Computed values

Q: What does RPBE//rev-vdW-DF2 give for MoO2(acac)/Mo(111) (acac: acetylacetonate) (remark: the same calculation in rev-vdW-DF2 missed its lab check)?
A: The formation energy (against Mo(s), CH4(g), H2O(g) and H2(g)) is 3.08 eV.

Q: What does HSE06 (relaxed in HSE06) give for an interstitial N2 molecule in amorphous Ga2O3 (at a site beside a void where it rests at charge 0 as an N2 molecule, with N bonded to no metal, and N bonded to no metal, Fermi level at the conduction band minimum, against N2 gas) (remark: a learned potential made the glass; not checked against measurements; without dispersion; one site in one model)?
A: The formation energy (charge 0) is 0.83 eV.

Q: What does r2SCAN+rVV10//rev-vdW-DF2 give for CH3CO on CH3C-precovered Rh(111) (6.0 CH3C/nm²) (1.01 nm² cell) (remark: the same calculation in rev-vdW-DF2 missed its lab check on clean surfaces; the slab's lower magnetic state isn't used)?
A: The formation energy (against CH4(g), H2O(g) and H2(g)) is 1.77 eV and the change in adsorption energy from the clean surface (positive if weaker) is 0.24 eV.

Task: estimate the optB88-vdW//rev-vdW-DF2 result for CH3N(CH2)CH3 on Ni(111) (remark: the same calculation in rev-vdW-DF2 missed its lab check).
Answer: formation energy (against CH4(g), NH3(g) and H2(g)) 2.00 eV

Task: estimate the HISS result for interstitial H near the interface of amorphous Al2O3 on β-Ga2O3(-201) (1.2 Å into the amorphous Al2O3 from interface 2, bonded to 1 O at charge +1, bonded to 1 Ga at charge -1, Fermi level at the VBM of β-Ga2O3, against H2 molecules) (remark: one site in one model; not checked against measurements).
Answer: formation energy (charge +1) -4.22 eV, formation energy (charge 0) 2.40 eV and formation energy (charge -1) 5.22 eV

Task: estimate the DD-PBE0 result for self-trapped holes (a peroxide at charge +2) in amorphous In-Ga-Zn oxide (In:Ga:Zn = 2:1:3) (on atoms within a few Å of an O site at the top of the valence band, originally bonded to Zn at 1.93 Å, Zn at 1.95 Å, Zn at 2.00 Å, In at 2.52 Å, Fermi level at the conduction band minimum, against the perfect film) (remark: a learned potential made the glass; not checked against measurements, and a related check on crystals missed; one site in one model).
Answer: formation energy (charge +2) 3.42 eV

Q: What does RPBE//rev-vdW-DF2 give for CH3CH2CH2C adsorbed on Al3Sc(111) exposing both Al and Sc atoms (remark: the same calculation in rev-vdW-DF2 missed its lab check)?
A: The formation energy (against CH4(g) and H2(g)) is 4.29 eV.

Q: What does HISS give for an interface-adjacent H interstitial in the Al2O3/GaN(0001) heterostructure (0.8 Å into the GaN from interface 2, the N face, (000-1), of GaN against Al2O3, bonded to 1 N at charge +1, bonded to 3 Al at charge -1, Fermi level at the VBM of GaN, against H2 molecules) (remark: one site in one model; not checked against measurements)?
A: The formation energy (charge +1) is -2.55 eV.

Task: estimate the optB88-vdW//rev-vdW-DF2 result for CH3CH2CH2 adsorbed on RhAl(110) exposing both Al and Rh atoms (remark: the same calculation in rev-vdW-DF2 missed its lab check).
Answer: formation energy (against CH4(g) and H2(g)) 1.72 eV

Q: What does rev-vdW-DF2 give for CH2C(CH2)NH2 adsorbed on Al-terminated θ-CuAl2(001) (remark: this method missed its lab check)?
A: The formation energy (against CH4(g), NH3(g) and H2(g)) is 2.16 eV.

Task: estimate the RPBE//rev-vdW-DF2 result for cyclo[CCHCHCHCH] adsorbed on Si-terminated C54-TiSi2(111) precovered with 2.2 Ti(Cp) per nm² (1.82 nm² cell) (remark: the same calculation in rev-vdW-DF2 missed its lab check on clean surfaces).
Answer: formation energy (against CH4(g) and H2(g)) 8.09 eV

Task: estimate the HSE06 (relaxed in HSE06) result for a-In-Ga-Zn-O (In:Ga:Zn = 10:1:1) containing an Cl_i defect (at a site where it rests at charge -1 as a chloride ion, with Cl bonded to Zn at 2.37 Å, In at 2.72 Å, Fermi level at the conduction band minimum, against ½Cl2) (remark: a learned potential made the glass; not checked against measurements; one site in one model).
Answer: formation energy (charge -1) -1.26 eV

Task: estimate the optB88-vdW//rev-vdW-DF2 result for Ru(cyclo[C(CH2CH2)CHCHCHCHCH])(CH2CHCHCH2) adsorbed on Ru(10-15) (remark: the same calculation in rev-vdW-DF2 missed its lab check; a bond is so stretched that an adsorbate may be little more than its pieces; some starts fell apart, so it may be short-lived).
Answer: formation energy (against Ru(s), CH4(g) and H2(g)) 7.93 eV

Task: estimate the rev-vdW-DF2 result for atomic Ni adsorbed on Al/Ni-terminated NiAl(110) precovered with 4.3 CN per nm² (0.94 nm² cell) (remark: this method missed its lab check on clean surfaces; the search may have missed a lower arrangement of the layer).
Answer: formation energy (against Ni(s)) -0.14 eV and change in adsorption energy from the clean surface (positive if weaker) -1.10 eV

Q: What does optB88-vdW//rev-vdW-DF2 give for CHC adsorbed on (111)-oriented NiSi with Ni/Si termination after predeposition of 10.4 Si atoms/nm² (1.16 nm² cell) (remark: the same calculation in rev-vdW-DF2 missed its lab check on clean surfaces)?
A: The formation energy (against CH4(g) and H2(g)) is 2.79 eV and the change in adsorption energy from the clean surface (positive if weaker) is -0.23 eV.

Task: estimate the r2SCAN+rVV10//rev-vdW-DF2 result for SiCH3 on Cu(111) (remark: the same calculation in rev-vdW-DF2 missed its lab check).
Answer: formation energy (against CH4(g), SiH4(g) and H2(g)) -0.07 eV

Q: What does rev-vdW-DF2 give for Co(0001) slab with adsorbed atomic O (remark: this method missed its lab check)?
A: The formation energy (against H2O(g) and H2(g)) is -0.33 eV.

Task: estimate the HSE06 (relaxed in HSE06) result for interstitial O in amorphous In-Ga-Zn oxide (In:Ga:Zn = 3:2:1) (at a site where it rests at charge 0 as a peroxide ion, with O bonded to Ga at 1.93 Å, In at 2.28 Å, and O bonded to In at 2.25 Å, Fermi level at the conduction band minimum, against ½O2) (remark: a learned potential made the glass; not checked against measurements, and a related check on crystals missed; one site in one model; a lower form of another sort isn't counted).
Answer: formation energy (charge -1) 0.80 eV

Q: What does RPBE//rev-vdW-DF2 give for Ti(N(CH3)2)2Cl adsorbed on Al-terminated Al3Ti(110) (remark: the same calculation in rev-vdW-DF2 missed its lab check)?
A: The formation energy (against Ti(s), CH4(g), NH3(g), HCl(g) and H2(g)) is 1.86 eV.

Q: What does HISS give for the N_O defect in amorphous InGaZnO4 (at an O site originally bonded to Ga at 1.88 Å, Ga at 1.96 Å, Zn at 2.08 Å, In at 2.28 Å, Fermi level at the conduction band minimum, against ½N2 and ½O2) (remark: a learned potential made the glass; not checked against measurements, and a related check on crystals missed; a single hole may be bound too weakly; one site in one model)?
A: The formation energy (charge 0) is 5.02 eV.

Q: What does RPBE//rev-vdW-DF2 give for CH3C(C)C on Ir(111) (remark: the same calculation in rev-vdW-DF2 missed its lab check)?
A: The formation energy (against CH4(g) and H2(g)) is 5.39 eV.

Task: estimate the rev-vdW-DF2 result for atomic B adsorbed on Al/Co-terminated CoAl(110) (remark: this method missed its lab check).
Answer: formation energy (against BH3(g) and H2(g)) -1.01 eV

Q: What does HSE06 (relaxed in HSE06) give for Cl on O's site in amorphous Ga-Zn oxide (Ga:Zn = 1:2) (at an O site originally bonded to Zn at 1.90 Å, Zn at 1.92 Å, Zn at 1.95 Å, Zn at 2.04 Å, Fermi level at the conduction band minimum, against ½Cl2 and ½O2) (remark: a learned potential made the glass; not checked against measurements; one site in one model)?
A: The formation energy (charge -1) is 2.61 eV.

Task: estimate the rev-vdW-DF2 result for chain-C6 adsorbed on Si-terminated NbSi2(10-12) (chain-C6: a chain of bare carbon atoms) (remark: this method missed its lab check).
Answer: formation energy (against CH4(g) and H2(g)) 8.78 eV

Q: What does r2SCAN+rVV10//rev-vdW-DF2 give for Ta(HCl)N adsorbed on N-terminated ε-TaN(10-11) (remark: the same calculation in rev-vdW-DF2 missed its lab check; some starts fell apart, so it may be short-lived)?
A: The formation energy (against Ta(s), HCl(g), NH3(g) and H2(g)) is -0.98 eV.

Task: estimate the rev-vdW-DF2 result for Mo(HN(CH3)2)(N(CH3)2)2(NH2) adsorbed on Mo/N-terminated β-Mo2N(001) (remark: this method missed its lab check).
Answer: formation energy (against Mo(s), CH4(g), NH3(g) and H2(g)) 2.07 eV

Q: What does rev-vdW-DF2 give for Ti(N(CH3)2)Cp adsorbed on Al-terminated γ-TiAl(110) (remark: this method missed its lab check)?
A: The formation energy (against Ti(s), CH4(g), NH3(g) and H2(g)) is 4.58 eV.

Q: What does HISS give for interstitial O near the interface of amorphous HfO2 on amorphous SiO2 (2.2 Å into the amorphous SiO2 from interface 2, bonded to 1 O + 1 Si at charge 0, bonded to 1 Hf + 1 Si at charge -2, Fermi level at the VBM of amorphous HfO2, against O2 molecules) (remark: one site in one model; includes a wider rearrangement of the stack; not converged with the cell's size; not checked against measurements)?
A: The formation energy (charge -2) is 4.89 eV.

Q: What does r2SCAN+rVV10//rev-vdW-DF2 give for SiHCH2CHCH2 on Ni-terminated δ-Ni2Si(100), axes b < a < c (remark: the same calculation in rev-vdW-DF2 missed its lab check)?
A: The formation energy (against CH4(g), SiH4(g) and H2(g)) is 1.10 eV.

Task: estimate the rev-vdW-DF2 result for SiH2Br adsorbed on W(110) (remark: this method missed its lab check).
Answer: formation energy (against SiH4(g), HBr(g) and H2(g)) -3.18 eV

Q: What does r2SCAN give for a-In-Ga-Zn-O (In:Ga:Zn = 1:3:2) containing an Cl_i defect (at a site where it rests at charge -1 as a chloride ion, with Cl bonded to Zn at 2.56 Å, In at 2.56 Å, Zn at 2.65 Å, Zn at 2.74 Å, Fermi level at the conduction band minimum, against ½Cl2) (remark: a learned potential made the glass; not checked against measurements; one site in one model)?
A: The formation energy (charge -1) is -0.56 eV.

Q: What does r2SCAN give for H interstitial near the amorphous Al2O3/amorphous SiO2 interface (1.5 Å into the amorphous SiO2 from interface 2, bonded to 1 O at charge +1, bonded to 1 Al at charge -1, Fermi level at the VBM of amorphous Al2O3, against H2 molecules) (remark: one site in one model; not checked against measurements)?
A: The formation energy (charge +1) is -2.40 eV and the formation energy (charge 0) is 2.25 eV.